crystal; space group; theory; bulk modulus B_0 [GPa]
AuGa₃Y₂; No. 156; r²SCAN; 86